Simulation summary

When ZrIrSn (P6̄2m) is calculated with DFT-r2SCAN, the average interband contribution to Im(ε) in the 800–2500 nm range is 14.

When Mg₄Rh₂PdAu (R3̄m) is calculated with DFT-r2SCAN, the average interband contribution to Im(ε) in the 800–2500 nm range is 35.

When CaMoB₄ (P6/mmm) is calculated with DFT-r2SCAN, the average interband contribution to Im(ε) in the 800–2500 nm range is 32.

When LaMgNiAl (Cmc2₁) is calculated with DFT-r2SCAN, the average interband contribution to Im(ε) in the 800–2500 nm range is 34.

We ran DFT-r2SCAN on BaAg₂P₂ (I4/mmm) and found that its average interband contribution to Im(ε) in the 800–2500 nm range is 9.8.

We ran DFT-r2SCAN on V₄InAl (P4/mmm) and found that its average interband contribution to Im(ε) in the 800–2500 nm range is 21.

We ran DFT-r2SCAN on BaAgInSn₂ (I4̄m2) and found that its average interband contribution to Im(ε) in the 800–2500 nm range is 29.

When LaYGaSi (Amm2) is calculated with DFT-r2SCAN, the average interband contribution to Im(ε) in the 800–2500 nm range is 18.

We ran DFT-r2SCAN on Ag₇Au₄Sb (C2/m) and found that its average interband contribution to Im(ε) in the 800–2500 nm range is 48.

When TiNb₂C₃ (C2/m) is calculated with DFT-r2SCAN, the average interband contribution to Im(ε) in the 800–2500 nm range is 14.

We ran DFT-r2SCAN on Ca2MgNi3As4 (P-4m2) and found that its average interband contribution to Im(ε) in the 800–2500 nm range is 28.

We ran DFT-r2SCAN on La₂Zn₄Ga₃Si (P4̄m2) and found that its average interband contribution to Im(ε) in the 800–2500 nm range is 42.

We ran DFT-r2SCAN on Y2SnGe (P21/m) and found that its average interband contribution to Im(ε) in the 800–2500 nm range is 19.

We ran DFT-r2SCAN on LaIr₂Si (I4₁/amd) and found that its average interband contribution to Im(ε) in the 800–2500 nm range is 30.

When CaCu₂P₄ (Fddd) is calculated with DFT-r2SCAN, the average interband contribution to Im(ε) in the 800–2500 nm range is 5.9.

When Mg₃Ru₃Ge₂Si (P6̄2m) is calculated with DFT-r2SCAN, the average interband contribution to Im(ε) in the 800–2500 nm range is 25.

When BaAuZnSn₂ (I4̄m2) is calculated with DFT-r2SCAN, the average interband contribution to Im(ε) in the 800–2500 nm range is 14.

We ran DFT-r2SCAN on VMo₂ (I4/mmm) and found that its average interband contribution to Im(ε) in the 800–2500 nm range is 40.

When Sc₂Zn₂Sn (P4/mbm) is calculated with DFT-r2SCAN, the average interband contribution to Im(ε) in the 800–2500 nm range is 29.

When La₂IrPtIn₄ (Amm2) is calculated with DFT-r2SCAN, the average interband contribution to Im(ε) in the 800–2500 nm range is 26.

When Ir₃Zn₈ (C2/m) is calculated with DFT-r2SCAN, the average interband contribution to Im(ε) in the 800–2500 nm range is 25.

When Y6Zn5In (Immm) is calculated with DFT-r2SCAN, the average interband contribution to Im(ε) in the 800–2500 nm range is 15.

We ran DFT-r2SCAN on PtAgZn₂ (P4/mmm) and found that its average interband contribution to Im(ε) in the 800–2500 nm range is 22.

We ran DFT-r2SCAN on Sc₂Ir₅GeSi₂ (P4/mbm) and found that its average interband contribution to Im(ε) in the 800–2500 nm range is 19.